Calculated properties

CScSnZr in P-6m2 by r²SCAN → lattice constant a 3.373 Å, c-axis lattice parameter 14.72 Å, calculated density 6.112 g/cm3, mean nearest-neighbour distance 2.506 Å, smallest interatomic separation 2.289 Å
C7Hf3Ta4 in P1 by r²SCAN → lattice constant a 3.203 Å, b-axis lattice constant 3.204 Å, c-axis lattice parameter 18.43 Å
TiNbWRu in Pmmm by r²SCAN → lattice constant a 3.148 Å, b-axis lattice constant 4.432 Å, c-axis lattice parameter 4.507 Å
linzhiite (iron disilicide), Si-site Ge (Ge_Si), site fraction 1/16 by PBEsol → lattice constant a 2.684 Å, c-axis lattice parameter 5.120 Å, average bond length at the dopant site (5 nearest neighbors) 2.401 Å, atomic volume change ΔΩ/Ω0 0.852 %
PdAu3Cu2In3 in P-62m by r²SCAN → lattice constant a 7.628 Å, c-axis lattice parameter 3.084 Å
I4Na2Pb in Cmmm, Pb-site Sb (Sb_Pb), site fraction 1/4 by r²SCAN → lattice constant a 9.175 Å, c-axis lattice parameter 4.595 Å, average bond length at the dopant site (6 nearest neighbors) 3.233 Å, atomic volume change ΔΩ/Ω0 -0.359 %
PtNi5Ga2 in I4/mmm by r²SCAN → lattice constant a 5.106 Å, c-axis lattice parameter 7.282 Å
ScRu2P2 in I4/mmm by r²SCAN → lattice constant a 3.989 Å, c-axis lattice parameter 9.221 Å
CaCo2P2 in P3221, Co-site Cu (Cu_Co) (site 2 of 2), site fraction 1/12 by r²SCAN → lattice constant a 6.374 Å, c-axis lattice parameter 6.565 Å, average bond length at the dopant site (4 nearest neighbors) 2.252 Å, atomic volume change ΔΩ/Ω0 1.845 %
La2NiAu2 in C2/m by r²SCAN → lattice constant a 11.28 Å, b-axis lattice constant 4.028 Å, c-axis lattice parameter 11.86 Å, calculated density 10.02 g/cm3, mean nearest-neighbour distance 2.741 Å, cell angle beta (conventional cell) 116.1 degrees
BaO3PtSr in C2/m, O-site Cl (Cl_O) (site 2 of 3), site fraction 1/18 by r²SCAN → lattice constant a 13.67 Å, b-axis lattice constant 4.103 Å, c-axis lattice parameter 7.545 Å, avg. dopant–NN distance 2.348 Å, atomic volume change ΔΩ/Ω0 3.022 %
Mn3O6W in R-3, W-site Ta (Ta_W) (site 1 of 2), site fraction 1/4 by r²SCAN (remark: not the ground state) → lattice constant a 8.872 Å, c-axis lattice parameter 10.34 Å, average bond length at the dopant site (6 nearest neighbors) 1.995 Å, atomic volume change ΔΩ/Ω0 -0.885 %